r2SCAN+rVV10 predicts that a Ta atom (in C10H31N5Ta; bonded to 5 N, and to O of the surface) of reacted Ta(NMe2)5 (turned into C10H31N5Ta (with H from the slab, on O)) on (101) face of alpha-cristobalite SiO2 carrying 4.9 hydroxyls per square nanometre as single silanols (surface coverage 0.61 nm⁻²) (remark: other products may be lower) has a shortest bond length Ta-N of 2.04 Å, a longest bond length Ta-N of 2.44 Å, a bond length Ta-O (to the surface) of 2.01 Å and a height above the adsorbate-free surface's top heavy atom of 2.0 Å. r2SCAN+rVV10 gives a surface Ta atom (bonded to 5 N, and to F of the adsorbate; 0.5 Å below the adsorbate-free surface's top heavy atom; one of 2 alike) beside reacted F2 (split into 2 × F (on Ta)) on bare cubic TaN(100), distorted (coverage 0.65 per nm²) (remark: the thin slab distorts; the surface is metastable, as it has a lower form; other products may be lower) a shortest bond length Ta-N of 2.20 Å, a longest bond length Ta-N of 2.32 Å and a bond length Ta-F (to the adsorbate) of 1.90 Å. r2SCAN+rVV10 predicts that a Ta atom (bonded to 4 N) of gaseous (tert-butylimido)tris(ethylmethylamido)tantalum (Ta(NtBu)(NEtMe)3) (isolated gas-phase molecule) has a shortest bond length Ta-N of 1.78 Å and a longest bond length Ta-N of 2.02 Å. r2SCAN+rVV10 gives a Ta atom (in C8H24N4Ta; bonded to 4 N, and to 2 Si of the surface) of reacted Ta(NMe2)5 (split into C8H24N4Ta (on Si and Ti) and C2H6N (on Ti)) on bare C54-TiSi2(001) (coverage 0.64 per nm²) (remark: the thin slab distorts; the surface is metastable, as it has a lower form; other products may be lower) a shortest bond length Ta-N of 2.03 Å, a longest bond length Ta-N of 2.31 Å, a shortest bond length Ta-Si (to the surface) of 2.62 Å, a longest bond length Ta-Si (to the surface) of 2.64 Å and a height above the adsorbate-free surface's top heavy atom of 2.2 Å.